DFT results

compound	space group	theory	volume-normalised absorption cross-section of a small spherical particle in water over 400–700 nm [μm²/μm³]	volume-normalised absorption cross-section of a small spherical particle in water over 700–1350 nm [μm²/μm³]
Zr6Si2P	P-62m	DFT (r2SCAN)	16	3.7
TiCu7Al5	Imm2	DFT (r2SCAN)	14	4.5
Ru2RhPt	P4mm	DFT (r2SCAN)	6.6	1.5
Ca2Pd7ZnP3	I-4m2	DFT (r2SCAN)	21	5.5
LaIn	P4/mmm	DFT (r2SCAN)	19	5.8
YAu2Zn2	I4/mmm	DFT (r2SCAN)	24	3.9
Pt2InGa3	Pmc21	DFT (r2SCAN)	15	4.6
TiTe2 (titanium ditelluride)	R-3m	r2SCAN+rVV10	12	8.6
Sr2Mg17	P63/mmc	DFT (r2SCAN)	9.7	2.6
Y4CuAl3	P4/mmm	DFT (r2SCAN)	14	4.6
Ti4SnSiC2	P-6m2	DFT (r2SCAN)	12	6.5
Mg6Pd5Zn	Immm	DFT (r2SCAN)	29	1.6
Mg3ZrCd4	P4/mmm	DFT (r2SCAN)	13	4.1
Y2HfIr4Si3	P-4m2	DFT (r2SCAN)	12	6.1
Mg2Cu6As5	I4/mmm	DFT (r2SCAN)	18	8.3
SrVCoAs2	I-4m2	DFT (r2SCAN)	13	5.3
Sc3Nb	I4/mmm	DFT (r2SCAN)	18	4.4
Zr6RhZn5	Immm	DFT (r2SCAN)	15	4.9
Ni7Si3	C2/m	DFT (r2SCAN)	19	4.8
Ca2PdSi	P21/m	DFT (r2SCAN)	24	4.7
Hf2TiRu3	P4/mmm	DFT (r2SCAN)	8.5	4.0
La2RuRh3Ge4	P-4m2	DFT (r2SCAN)	17	7.0
Zr2Mn3Al	P63/mmc	DFT (r2SCAN)	15	4.2
NiRuAl2	Fm-3m	DFT (r2SCAN)	18	6.8
LiSr2Pt2Al	Ibam	DFT (r2SCAN)	27	5.1
YbIrIn5	P4/mmm	DFT (r2SCAN)	15	4.6
Y6Au5Zn	Cmmm	DFT (r2SCAN)	27	7.7
HoRh2	Fd-3m	DFT (r2SCAN)	13	3.0
Zr2Rh3Zn2	C2/m	DFT (r2SCAN)	13	5.0
Sr3In11	Immm	DFT (r2SCAN)	12	4.3
LaPtSb	P63/mmc	r2SCAN+rVV10	13	5.1
Ta4Rh5Ga	Pmmm	DFT (r2SCAN)	12	5.3